crystal & case & theory & remark & Bader charge of the attacked B [e] & Bader charge of the leaving O [e] & Bader charge of the molecule's F [e] & Bader charge of the transferred H [e] \\
\hline
B/P co-doped amorphous silica (3 B and 2 P per 14 Si, Si₂₈B₆P₄O₇₅ supercell) & reaction B-O + HF → B-F + H-O of one molecule with one B-O bond, at one 1.35 Å bond picked for a low transition state, with the attacked B bonded to 3 O, and the leaving O to 1 B and 1 Si at an angle of 155° to the bond, in the product & r2SCAN+rVV10 & the glass is a bond-switching model; other bonds change too; the molecule splits at another bond first & 2.44 & -1.52 & -0.84 & 0.70 \\